Simulation summary

compound, symmetry, case, method, result
HfV2H4, I41/a, "Ni substituting for V, 25% Ni", GGA-PBEsol, DOS near E_F (about ±0.4 eV) 0.459 states/eV per atom
PtSeTe, C2/m, -, HSE06+D3(BJ), DOS near E_F (about ±0.4 eV) 0.235 states/eV per atom
RhCo2Ni9, P4/mmm, "Pt substituting for Rh, 1 in 4", GGA-PBEsol, DOS near E_F (about ±0.4 eV) 1.421 states/eV per atom; spin polarisation of the electronic states near the Fermi level -60.45 %; M_tot per cell 39.63 μB; maximum atom-resolved spin moment 1.790 μB
Fe₃CoSi₄, R3, -, r²SCAN, DOS near E_F (about ±0.4 eV) 0.423 states/eV per atom; spin polarisation of the electronic states near the Fermi level -49.09 %; maximum atom-resolved spin moment 1.147 μB
Ti₇NbMo₂Ni₂, I4mm, -, SOGGA, DOS near E_F (about ±0.4 eV) 1.254 states/eV per atom; mixing energy relative to Ti₄MoNi and Nb₄MoNi in the P4/mmm structure 6.012 meV/atom
Sc₄Ir₇Ge₆, Im-3m, "Ag atom occupying an Ir lattice site (Ag_Ir) (6-fold site), 14.3% Ag", OFR2, DOS near E_F (about ±0.4 eV) 0.407 states/eV per atom
Mg4Au5Cu, P4/mmm, "Cd substituting for Mg (8-fold site), 1 in 16", rev-vdW-DF2, DOS near E_F (about ±0.4 eV) 0.265 states/eV per atom
Sc4IrCo2, R-3m, -, TM, DOS near E_F (about ±0.4 eV) 0.649 states/eV per atom